{"compound": "solid-state W₂(O₂CCF₃)₄", "system": "molecules joined by long bonds, space group P-1, 1 formula unit per primitive cell, hypothetical packing copied from the Mo analogue", "method": "PBE0-D4//rev-vdW-DF2", "remark": "the same calculation in rev-vdW-DF2 missed its lab check on differences between like compounds; melting and decomposition are ignored; this method overstates metal-organics' vapor pressures, on average over tenfold; a very soft mode may overstate the entropy and pressure", "decadic logarithm of the saturation pressure p_sat in Pa at 25 °C": -2.7, "decadic logarithm of the saturation pressure p_sat in Pa at 50 °C": -1.0, "decadic logarithm of the saturation pressure p_sat in Pa at 100 °C": 1.6, "decadic logarithm of the saturation pressure p_sat in Pa at 150 °C": 3.6, "T_sub at a vapor pressure of 1 Torr [K]": 384}
{"compound": "solid Ti(C8H11)Br3 (C8H11 has SMILES Cc1cc[c-](C)c1C)", "system": "molecular crystal, space group P-1, 2 formula units per primitive cell", "method": "rev-vdW-DF2", "remark": "this method missed its lab check on differences between like compounds; melting and decomposition are ignored; this method overstates metal-organics' vapor pressures, on average over tenfold; this functional's sublimation energies depend on the pseudopotentials", "decadic logarithm of the saturation pressure p_sat in Pa at 25 °C": -2.3, "decadic logarithm of the saturation pressure p_sat in Pa at 75 °C": 0.3, "decadic logarithm of the saturation pressure p_sat in Pa at 125 °C": 2.2, "decadic logarithm of the saturation pressure p_sat in Pa at 175 °C": 3.7, "T_sub at a vapor pressure of 1 Torr [K]": 395}
{"compound": "solid Fe(tBu-amd)2", "system": "molecular crystal, space group Aea2, 2 formula units per primitive cell", "method": "rev-vdW-DF2", "remark": "this method missed its lab check on differences between like compounds; melting and decomposition are ignored; this method overstates metal-organics' vapor pressures, on average over tenfold; a very soft mode may overstate the entropy and pressure; this functional's sublimation energies depend on the pseudopotentials", "decadic logarithm of the saturation pressure p_sat in Pa at 25 °C": -1.8, "decadic logarithm of the saturation pressure p_sat in Pa at 50 °C": -0.1, "decadic logarithm of the saturation pressure p_sat in Pa at 100 °C": 2.6, "decadic logarithm of the saturation pressure p_sat in Pa at 150 °C": 4.6, "T_sub at a vapor pressure of 1 Torr [K]": 364}
{"compound": "solid Cr(C8H10)(CO)3 (C8H10 has SMILES Cc1cccc(C)c1)", "system": "molecular crystal, space group P21/m, 2 formula units per primitive cell", "method": "rev-vdW-DF2", "remark": "this method missed its lab check on differences between like compounds; melting and decomposition are ignored; this method overstates metal-organics' vapor pressures, on average over tenfold; this functional's sublimation energies depend on the pseudopotentials", "decadic logarithm of the saturation pressure p_sat in Pa at 25 °C": -1.7, "decadic logarithm of the saturation pressure p_sat in Pa at 50 °C": -0.3, "decadic logarithm of the saturation pressure p_sat in Pa at 100 °C": 1.8, "decadic logarithm of the saturation pressure p_sat in Pa at 150 °C": 3.4, "T_sub at a vapor pressure of 1 Torr [K]": 382}
{"compound": "solid Zn4(dmae)4(Me)4", "system": "molecular crystal, space group P42/n, Z = 2 in the primitive cell", "method": "rev-vdW-DF2", "remark": "this method missed its lab check on differences between like compounds; melting and decomposition are ignored; this method overstates metal-organics' vapor pressures, on average over tenfold; this functional's sublimation energies depend on the pseudopotentials", "decadic logarithm of the saturation pressure p_sat in Pa at 25 °C": -5.3, "decadic logarithm of the saturation pressure p_sat in Pa at 150 °C": 0.9, "decadic logarithm of the saturation pressure p_sat in Pa at 200 °C": 2.4, "decadic logarithm of the saturation pressure p_sat in Pa at 250 °C": 3.6, "T_sub at a vapor pressure of 1 Torr [K]": 463}
{"compound": "solid C8H12Si (SMILES C=C[Si](C=C)(C=C)C=C)", "system": "molecular crystal, space group Pbca, 8 formula units per primitive cell", "method": "r2SCAN-D4//rev-vdW-DF2", "remark": "the same calculation in rev-vdW-DF2 missed its lab check on differences between like compounds; melting and decomposition are ignored", "decadic logarithm of the saturation pressure p_sat in Pa at -75 °C": -0.5, "decadic logarithm of the saturation pressure p_sat in Pa at -25 °C": 2.8, "decadic logarithm of the saturation pressure p_sat in Pa at 25 °C": 5.0, "T_sub at a vapor pressure of 1 Torr [K]": 235}
{"compound": "solid Co(C6H12N3S2)3 (C6H12N3S2 has SMILES CN(C)C(=S)N=C([S-])N(C)C)", "system": "molecular crystal, space group Pca21, 4 formula units per primitive cell", "method": "PBE0-D4//rev-vdW-DF2", "remark": "the same calculation in rev-vdW-DF2 missed its lab check on differences between like compounds; melting and decomposition are ignored; this method overstates metal-organics' vapor pressures, on average over tenfold; a very soft mode may overstate the entropy and pressure", "decadic logarithm of the saturation pressure p_sat in Pa at 25 °C": -13.6, "decadic logarithm of the saturation pressure p_sat in Pa at 300 °C": 3.1, "decadic logarithm of the saturation pressure p_sat in Pa at 350 °C": 4.5, "decadic logarithm of the saturation pressure p_sat in Pa at 400 °C": 5.7, "T_sub at a vapor pressure of 1 Torr [K]": 544}
{"compound": "solid Y(iPr-guan)3", "system": "molecular crystal, space group P-1, Z = 2 in the primitive cell", "method": "PBE0-D4//rev-vdW-DF2", "remark": "the same calculation in rev-vdW-DF2 missed its lab check on differences between like compounds; melting and decomposition are ignored; this method overstates metal-organics' vapor pressures, on average over tenfold", "decadic logarithm of the saturation pressure p_sat in Pa at 25 °C": -1.7, "decadic logarithm of the saturation pressure p_sat in Pa at 150 °C": 4.3, "decadic logarithm of the saturation pressure p_sat in Pa at 200 °C": 5.7, "decadic logarithm of the saturation pressure p_sat in Pa at 250 °C": 6.9, "T_sub at a vapor pressure of 1 Torr [K]": 368}